## monoclinic BrI3Sr2 (#12)
r2SCAN+rVV10 results
ΔE_hull: 25 meV atom⁻¹
E_coh: 3.68 eV/atom
ρ: 4.24 g/cc
formation energy with SOC: -2.040 eV/atom

## orthorhombic SY3Zn (#62)
r2SCAN+rVV10 results
mean net atomic charge of Y from Bader analysis: 1.32 e
mean net atomic charge of Zn from Bader analysis: -2.15 e
mean net atomic charge of S from Bader analysis: -1.82 e

## monoclinic I8Rb2TcTl (#10)
r2SCAN+rVV10 results
absolute value of the spin moment μ_S at the Tc site (SOC included): 1.99 μB

## rhombohedral Br6K2LiSb (#148)
r2SCAN with spin–orbit coupling results
spin splitting of the valence band: 0.00 meV
spin-splitting coefficient α_VB: 0.00 eV Å
SOC-induced conduction-band spin splitting: 0.00 meV
spin-splitting coefficient α for conduction electrons: 0.00 eV Å

## monoclinic La8Mg2Zn (#12)
DFT-r2SCAN results
worst-axis ρ_0λ: 30.3 ×10⁻¹⁶ Ω m²

## orthorhombic PtW (#38)
DFT-r2SCAN results
calculated SOC-corrected band gap: 0.00 eV

## Sr3LaAl8 (P3m1)
DFT-r2SCAN results
volume: 23.3 Å3/atom

## C8H21O4PS (P-1)
r2SCAN+rVV10 results
2p-projected electron count per C site in the occupied bands: 3.3
centroid of the occupied C 2p PDOS (E_VBM = 0): -4.06 eV
1s-projected electron count per H site in the occupied bands: 0.7
centroid of the occupied H 1s PDOS (E_VBM = 0): -4.80 eV
3p-projected electron count per P site in the occupied bands: 2.2
centroid of the occupied P 3p PDOS (E_VBM = 0): -4.43 eV